Simulation summary

With one-shot HSE06 on r²SCAN+rVV10 orbitals and geometries, we obtain for an m-ZrO2 (010) slab in vacuum (P21/c, 6 cation layers) (with 1 × (O replaced by 2 Cl) on each face per 27 Å² cell) (remark: this method missed its lab check; the k-mesh can miss a band edge) an ionisation energy (from the bulk band edge, mean of both faces) of 9.31 eV.
With r²SCAN+rVV10, we obtain for an m-HfO2 (-101) slab in vacuum (P21/c, 8 cation layers) (with 1 H2O taken up on each face per 35 Å² cell) (remark: not checked against measurements; sensitive to the arrangement of H; the k-mesh can miss a band edge) an ionisation energy (mean of both faces) of 6.96 eV, an electron affinity (mean of both faces) of 2.30 eV and a calculated band gap (counting any surface states) of 4.67 eV.
Calculations on a free-standing (001) film of 6 cation layers cut from θ (C2/m) Al2O3 (indexed on a 11.8 × 2.9 × 5.6 Å cell, at +2% biaxial strain, bare) with one-shot HSE06 on r²SCAN+rVV10 orbitals and geometries (remark: this method missed its lab check; the k-mesh can miss a band edge) yield an ionisation energy (from the bulk band edge, mean of both faces) of 10.56 eV.
With r²SCAN+rVV10, we obtain for a t-Hf0.5Zr0.5O2 (001) slab in vacuum (P42/nmc, 5 cation layers) (indexed on a 3.6 × 3.6 × 5.2 Å cell, Hf and Zr in alternate planes, bare) (remark: not checked against measurements; the k-mesh can miss a band edge) an ionisation energy (mean of both faces) of 7.62 eV, an electron affinity (mean of both faces) of 3.54 eV and a calculated band gap (counting any surface states) of 4.07 eV.
Calculations on a freestanding (10-10)-oriented film of wurtzite ZnO (P63mc, 6 cation layers thick) (2×1 cell, with 2 × (O replaced by 2 F) on each face per 34 Å² cell) with one-shot HSE06 on r²SCAN+rVV10 orbitals and geometries (remark: not checked against measurements; the k-mesh can miss a band edge) yield an ionisation energy (mean of both faces) of 8.95 eV, an electron affinity (mean of both faces) of 6.14 eV and a calculated band gap (counting any surface states) of 2.82 eV.
With one-shot HSE06 on r²SCAN+rVV10 orbitals and geometries, we obtain for a free-standing (110)-cut membrane of rutile-structured GeO2 (P42/mnm) comprising 4 cationic layers (2×1 cell, with 5 H2O taken up on each face per 36 Å² cell) (remark: not checked against measurements; some molecules are loosely bound and turn easily; sensitive to the arrangement of H; the k-mesh can miss a band edge) an ionisation energy (mean of both faces) of 6.55 eV, an electron affinity (mean of both faces) of 2.42 eV and a calculated band gap (counting any surface states) of 4.13 eV.
With one-shot HSE06 on r²SCAN+rVV10 orbitals and geometries, we obtain for c-CeO2(110) (fluorite, Fm-3m, free-standing slab, 4 cation layers) (bare) (remark: not checked against measurements; the k-mesh can miss a band edge) an ionisation energy (mean of both faces) of 5.79 eV.